Computed values

According to transition-state theory on ωB97M-V//PBE0-D3(BJ) with Lindemann falloff, the gas-phase reaction SiI3N(CH3)2 → SiIN(CH3)2 + I2 (remark: this method missed its lab check on main-group rates; the program warned about an electronic state) has a log10 k (s⁻¹) at 300 °C in 100 Pa N2 of -12.4. According to HSE06 ΔSCF, an O atom (bonded to 2 Si at 1.61 to 1.62 Å with an angle of 137°; 4.0 Å from the defect's centre; 2.1 Å into the amorphous SiO2 from the SiO2/HfO2 interface nearest the channel's upper face) at interstitial H (charge -1; 2.2 Å into the amorphous SiO2 from the Si0.75Ge0.25/SiO2 interface at the channel's upper face) in a stack of HfO2/SiO2 on Si0.75Ge0.25(001) strained to Si (remark: atoms' shifts narrowly missed their lab check; one small model of the interface; the alloy is an ordered stand-in; includes a wider rearrangement of the stack; atoms move off their sites) has a ΔEB(O 1s) relative to the average inside the defect-free amorphous SiO2 on the upper channel surface of -0.03 eV. At the HSE06 hybrid DFT level, the (Al_Ga–F_i) defect complex in InGaZnO4 (IGZO) (No. 10) (Ga and Zn ordered in rows, charge +2, spin 3/2, about C1 symmetry, nucleus: In with 6 O at 2.13 to 2.27 Å, 3.31 Å from the atom with the most spin) (remark: the isotropic part lacks core polarization) shows a ¹¹⁵In isotropic hyperfine constant of -5.99 MHz and an axial component of the ¹¹⁵In hyperfine tensor, (A∥ − a_iso)/2 of -0.10 MHz. According to r2SCAN+rVV10, a free-standing (011) slab of polar orthorhombic (Pca21) HfO2 with 12 cation layers (c as the polar axis, uptake of 3 H2O per surface plus transfer of 1 H⁺ from the positive to the negative surface, cell area 37 Å²) (remark: not checked against measurements) has an in-plane surface stress τ in the direction of the 5.22 Å cell vector (positive in tension) of -0.62 N/m, a surface stress τ transverse to the 5.22 Å unit-cell edge (τ > 0 tensile) of 1.19 N/m and a shear surface stress along the 5.22 Å cell edge (absolute value) of 0.02 N/m. At the rev-vdW-DF2 level, the breakup of the adsorbed iridium complex Ir(cyclo[CCHCHCHCH])(C2H4)2 into surface-bound Ir(C2H4)2 and cyclo[CCHCHCHCH] fragments on IrAl(110) terminated by aluminum and iridium (remark: this method puts whole depositions too far uphill) shows a reaction energy for separately adsorbed reactants and products of 0.42 eV. At the RPBE on r2SCAN geometries level, vacancy-mediated silicon diffusion in NbN (niobium nitride) (No. 187) (Nb sublattice, paired with V_Nb, rich limits at the elemental references or the onset of spontaneous vacancy formation, other compounds not considered) (remark: the same calculation in r2SCAN missed its lab check; diffusion in real samples may be far faster) shows a diffusion activation energy at the equilibrium vacancy concentration under Nb-rich conditions of 4.96 eV and a diffusion activation energy at the equilibrium vacancy concentration under N-rich conditions of 3.05 eV. At the RPBE//rev-vdW-DF2 level, Al/Co-terminated CoAl(110) with adsorbed AlFI2 (remark: the same calculation in rev-vdW-DF2 missed its lab check; an adsorbate has partly split; some starts fell apart, so it may be short-lived) shows an Ead (negative = bound) of -2.18 eV and a formation energy relative to Al(s), HF(g), HI(g) and H2(g) of -5.13 eV. At the HSE06 ΔSCF level, a Si atom (bonded to 1 N at 1.82 Å and 3 Si at 2.37 to 2.42 Å; bonded to the added N; 2.0 Å into the Si from the interface) at a Si dangling bond (backed by three Si, a centre of the Pb family) with N in place of the Si (charge 0; 1.1 Å into the Si from the interface) in a stack of model 3 of the SiO2/Si(001) interface (remark: atoms' shifts narrowly missed their lab check; one small model of the interface; the frozen core made Si's shifts 12% too large in test molecules) shows a Si 2p chemical shift relative to the same atom in the absence of the defect of 0.98 eV.